With r2SCAN, we obtain for CsH2PO2 (Pnma) a net spin moment of 0.00 μB per atom.

With r2SCAN, we obtain for monoclinic Ba2 S4 Sn1 (P2<sub>1</sub>/c, no. 14) a net spin moment of 0.00 μB per atom.

Calculations on rhombohedral Ca3 Gd1 Te4 (R-3m, no. 166) with r2SCAN yield a net spin moment of 0.00 μB per atom.

Calculations on cubic Al1 Mn1 Rh2 (Fm-3m, no. 225) with r2SCAN yield a net spin moment of 0.00 μB per atom.

Calculations on orthorhombic Bi2 Ca1 Mg1 Sr1 (Cmc2<sub>1</sub>, no. 36) with r2SCAN+rVV10 yield a net spin moment of 0.00 μB per atom.

Calculations on Sr3P14 (P21/c) with r2SCAN yield a net spin moment of 0.00 μB per atom.

Calculations on tetragonal Ag2 Ge1 Te4 Zn1 (I-4, no. 82) with r2SCAN yield a net spin moment of 0.00 μB per atom.

With r2SCAN+rVV10, we obtain for monoclinic Ag3 In1 O8 P2 (C2/m, no. 12) a net spin moment of 0.00 μB per atom.

Calculations on trigonal ordered Mg<sub>0.5</sub>Zn<sub>0.5</sub>O (P3m1, no. 156) with r2SCAN yield a net spin moment of 0.00 μB per atom.

With r2SCAN+U, we obtain for A-site-ordered perovskite YMn3Al4O12 a net spin moment of 0.00 μB per atom.

With r2SCAN, we obtain for cubic Ag3 Te4 Zr1 (P-43m, no. 215) a net spin moment of 0.00 μB per atom.

Calculations on hexagonal lanthanum fluoride (P6<sub>3</sub>/mmc, no. 194) with r2SCAN yield a net spin moment of 0.00 μB per atom.